Simulation summary

## 4H-silicon carbide, native C interstitial neighboring vanadium at the Si position, 4H structure, net charge +3, Cs-symmetric geometry
PBEsol at r²SCAN's lattice results
interatomic distance d_C–C from the defect C, averaged over 2 adjacent C atoms: 1.416 angstrom